Calculated properties

## Na₄BiH (Cmc2₁)
r2SCAN results
computed Kane energy EP of the lowest direct interband transition: 1.76 eV
computed optical absorption edge minus bandgap: 0.33 eV

## NaCaCuO2 (I4mm), gap: HSE06, wavelength: 589, thickness: 500
r2SCAN results
computed Kane energy EP of the lowest direct interband transition: 0.01 eV

## NaGe₂N₃ (Cmc2₁)
r2SCAN results
computed Kane energy EP of the lowest direct interband transition: 2.98 eV

## ThTe₂Br₂ (C2/m)
r²SCAN+D4 results
computed Kane energy EP of the lowest direct interband transition: 0.04 eV

## RbScS₂ (R3̄m)
r2SCAN results
computed Kane energy EP of the lowest direct interband transition: 2.01 eV

## Be3AsP (Cc)
r²SCAN+rVV10 results
computed Kane energy EP of the lowest direct interband transition: 0.01 eV

## RbAuCl₃ (C2/m)
r²SCAN+rVV10 results
computed Kane energy EP of the lowest direct interband transition: 2.91 eV

## rhombohedral perovskite cesium germanium iodide
r²SCAN+rVV10 results
computed Kane energy EP of the lowest direct interband transition: 3.33 eV
computed optical absorption edge minus bandgap: 0.18 eV

## SbTeI (C2/m)
r²SCAN+rVV10 results
computed Kane energy EP of the lowest direct interband transition: 1.19 eV

## LiVRhGa (F4̄3m), gap: G0W0, wavelength: 589, thickness: 500
r²SCAN+rVV10 results
computed Kane energy EP of the lowest direct interband transition: 0.24 eV

## HgSbO₃ (P3̄1m)
r2SCAN results
computed Kane energy EP of the lowest direct interband transition: 3.48 eV

## BaAlGeF (P3m1)
r²SCAN+rVV10 results
computed Kane energy EP of the lowest direct interband transition: 0.15 eV

## SrAl2Te4 (I422)
r²SCAN+rVV10 results
computed Kane energy EP of the lowest direct interband transition: 0.00 eV

## MgTiCl₆ (R3)
r²SCAN+rVV10 results
computed Kane energy EP of the lowest direct interband transition: 0.33 eV

## NaCuCO₃ (Pnma)
r²SCAN+rVV10 results
computed Kane energy EP of the lowest direct interband transition: 0.00 eV

## alpha-tungsten trioxide (P4/nmm)
r²SCAN+D4 results
computed Kane energy EP of the lowest direct interband transition: 0.00 eV